1. 3C-SiC (No. 216), substitutional Hf on the C site, charge +2, Hf relaxed off the site, like an interstitial beside a vacancy: HSE (remark: from a small supercell, whose images affect the defect strongly) length of each of the 3 shortest Hf–C contacts, counting neighbors of Hf and of its unrelaxed position 2.15 Å, spring constant for stretching between hafnium and each of the 3 closest carbon atoms adjacent to it or to its initial position 11.3 eV/Å², length of each of the 3 shortest Hf–Si contacts, counting neighbors of Hf and of its unrelaxed position 2.34 Å, spring constant for stretching between hafnium and each of the 3 closest silicon atoms adjacent to it or to its initial position 19.0 eV/Å², Hf–Si distance (4th nearest Si among the neighbors of Hf and of its original site) 3.00 Å, Hf–Si bond-stretching force constant (4th closest Si atom among the neighbours of Hf and of its original site) 1.7 eV/Å²